DFT results

Q: What does RPBE//r2SCAN+rVV10 give for the etch step (*Ge)(*GeH)2Ge• + CH3Cl(g) → (*Ge)(*GeH)2GeCl + CH3(g) (the dangling bond taking Cl from CH3Cl) on hydrogen-terminated germanium (110) with one Ge-H bond per top-layer atom (1.36 nm² cell) (remark: not checked against measurements)?
A: The adsorption energy before reaction (negative if bound) is 0.09 eV, the reaction energy (from the separated reactants to the separated products) is 0.30 eV, the reaction energy (from the separated reactants to the adsorbed products, before desorption) is 0.39 eV and the desorption energy of the gaseous product is -0.08 eV.

Q: What does DFT (PBEsol) give for the band of the bend of OH bonded to Hf and Si (the lower in wavenumber of 2 such; one mode per cell) at the reacting site after the step O-H* + HfCl4 → O-HfCl3* + HCl on α-quartz SiO$_{2}$(10$\bar{1}$0) with a vicinal silanol density of 7.6 nm⁻² (1.3 nm² cell) (remark: not checked against measurements; the product may have lower forms)?
A: The infrared intensity (per cell, field normal to the surface) is 18 km/mol.

Q: What does PBEsol on r2SCAN geometries give for an extra La atom in amorphous Ta75Si25 (relaxed from the largest voids, mean over sites) (remark: not checked against measurements; a learned potential made the glass)?
A: The solution energy (against bulk La) is 2.89 eV.

Q: What does r2SCAN on HSE06 geometries give for a substitutional Br impurity at the O site in monoclinic HfO$_{2}$ [P2$_{1}$/c] (charge 0, spin 1/2, on the O site with 3 Hf at a mean 2.08 Å, about C1 symmetry, nucleus: O with 4 Hf at 2.12 to 2.21 Å, 2.12 Å from the atom with the most spin)?
A: The quadrupole coupling eQVzz/h of ¹⁷O is -1.08 MHz and the net spin on the atom (in its Voronoi cell) is 0.040 electrons.

Q: What does HSE06+D3(BJ) give for near-interface V_O, amorphous HfO$_{2}$ on 1L MoS$_{2}$ (5.0 Å into the amorphous HfO2 from interface 2, at a site bonded to 3 Hf) (remark: one site in one model; shallow levels aren't counted; the defect moves or rebonds away from this site; a lower structure may be missing)?
A: The stable charge across the gap of monolayer MoS2 is 2 e.

Task: estimate the LDA + Kubo-Greenwood on PBEsol geometries result for a random distribution of Ti on the Al sublattice of Al$_{3}$Ti [I4/mmm] (D022 structure, 12.0 per 100 lattice sites, or 16% of the Al sites, begun with parallel moments, atoms at rest, averaged over directions) (remark: from only two cells; relaxed without spin).
Answer: residual resistivity of one spin channel alone (spin parallel to the starting moments) 350 μΩ cm and residual resistivity of one spin channel alone (spin antiparallel to the starting moments) 350 μΩ cm

Q: What does rev-vdW-DF2 give for the band of the rock of CH3 bonded to Ge (mixed with the scissor of GeH2 bonded to C and Si; the lower in wavenumber of 2 such; one mode per cell) at the reacting site after the step GeH3CH3(g) → GeH2CH3* + H* (at the two atoms of one dimer (bare Si and bare Si)) on clean 2×1-reconstructed Si(001) surface (2.4 nm² cell) (remark: not checked against measurements; the product may have lower forms)?
A: The infrared intensity (per cell, field normal to the surface) is 51 km/mol.

Task: estimate the DD-PBE0 on HSE06 geometries result for Tc on Si's site in zinc-blende SiGe [F-43m] (an ordered alloy, charge 0, spin 1/2, about D2d symmetry, nucleus: Si with 4 Ge at 2.40 Å, 7.84 Å from the atom with the most spin, mean of 4 alike) (remark: the isotropic part lacks core polarization).
Answer: isotropic ²⁹Si hyperfine coupling a -1.36 MHz and axial ²⁹Si hyperfine coupling b (A∥ = a + 2b) -0.25 MHz

Task: estimate the optB86b-vdW on r2SCAN geometries result for a substitutional Ag impurity at the Ti site in Ti$_{3}$SiC$_{2}$ [P6$_{3}$/mmc] (the lowest of the inequivalent sites) (remark: not checked against measurements).
Answer: solution energy (against bulk Ag and bulk Ti) 4.53 eV

Q: What does ωB97M-V/SMD//B3LYP-D4 with 12 explicit outer waters give for [V(H$_{2}$O)$_{6}$]³⁺ + NO$_{3}$⁻ ⇌ [V(NO$_{3}$)(H$_{2}$O)$_{5}$]²⁺ + H$_{2}$O in water (ligand, in any protonation state: nitrate) (remark: this method missed its lab check; the method's mean absolute error on like measurements is 2.5 log units)?
A: The log10 of the binding constant at 25 °C is -5.5 and the standard Gibbs energy of reaction at 25 °C is 31.2 kJ/mol.

Q: What does r2SCAN+rVV10//rev-vdW-DF2 give for Ir(CH2CH)(C2H4)(acac) adsorbed on Ir(100) (acac: acetylacetonate) (remark: the same calculation in rev-vdW-DF2 missed its lab check)?
A: The formation energy (against Ir(s), CH4(g), H2O(g) and H2(g)) is 6.74 eV.

Task: estimate the r2SCAN on HSE06 geometries result for Cl on O's site next to interstitial F in monoclinic ZrO2 [P21/c] (charge -1, spin 1/2, on the O site with 3 Zr at a mean 2.09 Å, about C1 symmetry, nucleus: Zr with 7 O at 2.05 to 2.28 Å, 5.63 Å from the atom with the most spin) (remark: hardly checked against measurements for such a metal; the orbital term is left out, and may be large; the isotropic part lacks core polarization; in a test radical the isotropic part was over 25% off the all-electron value).
Answer: axial ⁹¹Zr hyperfine coupling b (A∥ = a + 2b) 0.25 MHz

Q: What does HSE06 on r2SCAN+rVV10 geometries give for wurtzite AlN with Zn on 16.7% of the cation sites and Ti on 16.7% of the cation sites ((0001) film at 0% biaxial strain, one quasi-random Al32Zn8Ti8N48 cell, uniform polarization reversal through the layered hexagonal structure)?
A: The computed band gap (at the transition state) is 1.5 eV.

Q: What does LAK on r2SCAN geometries give for an O atom (bonded to 4 In; 3.32 Å from the defect) at interstitial H (charge +1; as a hydroxyl; nearest metals In at 2.6 Å, In at 2.6 Å, In at 2.6 Å, In at 2.7 Å and In at 2.8 Å) in amorphous In$_{2}$O$_{3}$ (a-In$_{2}$O$_{3}$) (remark: such values missed their lab check; a learned potential made the glass)?
A: The quadrupole coupling C_Q of ¹⁷O is 1.79 MHz.

Q: What does r2SCAN with half a core hole give for an O atom (neighbours Ga at 1.84 Å (which has 4 O), Zn at 1.90 Å (4 O), Zn at 1.92 Å (5 O)) in non-crystalline Ga-Zn oxide of metal composition Ga:Zn = 1:1 (defect-free, quenched sample 4, 1 eV broadening, energy scale calibrated to ZnO's measured peak) (remark: not checked against measurements; a learned potential made the glass)?
A: The peak cross-section of the O K-edge absorption (1st of 2 peaks) is 1.43 Mb and the peak cross-section of the O K-edge absorption (2nd of 2 peaks) is 0.45 Mb.

Q: What does HSE06 hybrid DFT give for N on O's site near the interface of amorphous HfO2 on amorphous InGaZn4O7 (1.7 Å into the amorphous HfO2 from interface 2, at a site bonded to 3 Hf) (remark: one site in one model; a metastable level; includes a wider rearrangement of the stack; not converged with the cell's size; its depth differs with its charge; this method missed its lab check)?
A: The transition level above valence band of amorphous InGaZn4O7 (+3/+2) is 2.09 eV, the transition level below conduction band of amorphous InGaZn4O7 (+3/+2) is 0.39 eV, the transition level above valence band of amorphous HfO2 (+3/+2) is 2.06 eV, the transition level below conduction band of amorphous HfO2 (+3/+2) is 3.50 eV, the transition level above valence band of amorphous InGaZn4O7 (+2/+1) is 1.68 eV and the transition level below conduction band of amorphous InGaZn4O7 (+2/+1) is 0.79 eV.